Calculated properties

Formula & Symmetry & Case & Theory & Remark & Result \\
\hline
La2Ir2Al2Ga & C2/m & - & vdW-DF3-opt1 & - & mean atomic volume 20.5 Å^3/atom \\
Mg3Sc12Zr & P4/mmm & La substituting for Sc (site 2 of 5), 1 in 24 & r2SCAN & - & near-Fermi-level density of states (DOS, window half-width ≈ 0.4 eV) 1.439 states/eV per atom \\
Ba2Au & I4/mcm & (100) surface, 3.9 Å film & r2SCAN & - & work function φ 2.07 eV \\
SnGeSSe₃ & P3m1 & - & r²SCAN+D3(BJ)+SOC & - & E_f -0.31 eV atom⁻¹ \\
BaIr₄Si₄ & I4/m & (001) face, thickness t = 4.1 Å & r²SCAN+SOC & - & work function φ 4.16 eV \\
NbCuAl & I4mm & - & r2SCAN & - & near-Fermi-level density of states (DOS, window half-width ≈ 0.4 eV) 0.379 states/eV per atom \\
Nb₃Au₂ & I4/mmm & substitutional Mo on the Au site, substitution level 1/10 & SCAN & doubtful: it includes the strain energy of another functional's geometry & substitutional energy 1.63 eV \\
MnPtGe & P-6m2 & Ni substituting for Pt, 1 in 12 & PBEsol & - & near-Fermi-level density of states (DOS, window half-width ≈ 0.4 eV) 0.502 states/eV per atom; spin polarization P close to the Fermi level -25.36 %; total spin magnetic moment of the cell 42.1 Bohr magnetons; largest local spin magnetic moment μ_spin 3.596 Bohr magnetons \\